Computed values

We ran r2SCAN meta-GGA on Cr on Ga's site at the Ga core of the 90° Shockley partial in GaAs [F-43m] (Burgers vector 1/6⟨112⟩, line along ⟨110⟩, glide plane (111), core structure: glide set, with the double-period reconstruction, one defect per 16.0 Å of line) (remark: not checked against measurements; includes the potential of a charged line, which depends on the cell) and found that its ε(+1/0) − E_VBM,bulk at the core is 0.46 eV and its ε(0/-1) − E_VBM,bulk at the core is 0.71 eV.
When In on Si's site at the C core of the basal 90° Shockley partial in SiC [P63mc] (4H polytype, Burgers vector 1/3⟨1-100⟩, line along ⟨11-20⟩, glide plane (0001), core structure: glide set, with the double-period reconstruction, one defect per 12.3 Å of line) is calculated with r2SCAN meta-GGA (remark: not checked against measurements), the bulk defect level (0/-1) above E_v is 0.22 eV.
When interstitial N in the core of the full 60° dislocation of silicon [Fd-3m] (Burgers vector 1/2⟨110⟩, line along ⟨110⟩, glide plane (111), core structure: glide set, with a 5/7 ring and its core atoms paired along the line, one defect per 15.4 Å of line) is calculated with r2SCAN meta-GGA (remark: not checked against measurements), the bulk defect level (+1/0) above E_v is 0.24 eV and the bulk defect level (0/-1) above E_v is 0.57 eV.